First-principles data

[r2SCAN] Y2Cu7 in R-3m, (0001) surface: WF = 2.96 eV
[r2SCAN] FePt8 in I4/mmm, (110) surface: WF = 5.50 eV
[r2SCAN] BaAuGa in P63/mmc, (10-13) surface: WF = 2.52 eV
[r2SCAN] Sc2CuGa3 in Pmm2, (110) surface: WF = 3.83 eV
[r2SCAN+rVV10] ScCuIn2 in Cmcm, (170) surface: WF = 3.88 eV
[r2SCAN] Sc5Cu2 in C2/c, (20-1) surface: WF = 3.43 eV
[r2SCAN] W2B in I4/mcm, (103) surface: WF = 4.68 eV
[r2SCAN] LiTh2Si2 in P4/mbm, (201) surface: WF = 3.33 eV
[r2SCAN] C14 ZrAl2 in P63/mmc, (11-20) surface: WF = 4.28 eV
[r2SCAN] NaSr5Tl6 in Immm, (123) surface: WF = 3.06 eV
[r2SCAN] ScNiCu in Cmcm, (010) surface, no spin: WF = 2.66 eV
[r2SCAN] Mo3Rh in Pm-3n, (100) surface, another cut of the same face: WF = 4.44 eV
[r2SCAN+rVV10] Mg in P4132, (111) surface: WF = 3.71 eV [experiment: Mg (P63/mmc): work function = 3.6 eV (value at 0 K)]
[r2SCAN] LiMg2Ag2 in I4/mmm, (001) surface: WF = 3.40 eV
[r2SCAN] ScNi2In in Fm-3m, (331) surface, ISPIN = 1: WF = 3.70 eV
[r2SCAN] Y2MgNi2 in P4/mbm, (301) surface, ISPIN = 1: WF = 3.16 eV